Simulation summary

[VASP (LDA)] 10 nm of Si with 4×10²⁰ cm⁻³ P on 1×10¹⁸ cm⁻³ B, after 0.15 s at 1250 °C with 0.4 times the interstitials: dopant drive-in = 28.3 nm, sheet resistance (R_sh) = 282 Ω/sq, doping profile steepness at the junction = 3.26 nm/decade, surface concentration of electrically active dopant = 18.0 10¹⁹ cm⁻³